Computed values

With HSE06, we obtain for V substituting for Ti (site 2 of 2) in Bi2Ti4O11 (C2/m) (1 in 8) (remark: doubtful: it includes the strain energy of another functional's geometry) an energy of substitution of 1.89 eV. With PBEsol, we obtain for a molybdenum-on-niobium substitution (MoNb) (site 2 of 2) in BiNbO4 (P-1) (site fraction 1/4) an energy of substitution of 3.01 eV. Calculations on Au2Ba5Sr2(11-20) (P-3m1) (4.5-Å-thick slab) with AM05 yield a WF of 0.72 eV. Calculations on the neutral gallium vacancy (VGa) in Ga2Ir2La (I4/mmm) (25 atoms per supercell, pure elements as reference) with MACE-MPA-0 (machine-learned potential) yield an energy of formation of 2.46 eV.